Calculated properties

compound & space group & method & magnetic moment [μB per atom] \\
\hline
SnIrI$_{5}$ & P2$_{1}$ & r2SCAN & 0.00 \\
PtCu2Be8Zn & P-4m2 & r2SCAN & 0.00 \\